Simulation summary

cesium strontium trifluoride (CsSrF₃) in Pm3̄m; PBE (remark: doubtful); hole mass (harmonic mean over directions) 4.591 m_e
TiZrSrBaO₆ in Pmm2; TPSS (remark: doubtful); hole mass (harmonic mean over directions) 1.270 m_e
HfSr₂GeO₆ in Fm3̄m; WC (remark: doubtful); hole mass (harmonic mean over directions) 1.163 m_e
trizinc tellurate (Zn₃TeO₆) in R3; LDA; hole mass (harmonic mean over directions) 1.851 m_e
NiMgF₄ in Cmmm; PBEsol (remark: doubtful); hole mass (harmonic mean over directions) 7.672 m_e
Be₄I₅Br₃ in P1, biaxially strained by -1% in the (001) plane; r2SCAN+D3(BJ); hole mass (harmonic mean over directions) 2.682 m_e; energy relative to the unstrained cell 0.383 meV/atom; mean in-plane stress, positive in tension -0.171 GPa
Zn2As2O7 in C2/m, +2% biaxial strain in the (010) plane; r2SCAN; hole mass (harmonic mean over directions) 1.525 m_e; energy relative to the unstrained cell 4.785 meV/atom; mean in-plane stress, positive in tension 3.362 GPa
Cu4ClI3 in Cm, at 2 GPa; GLLB-SC; hole mass (harmonic mean over directions) 0.498 m_e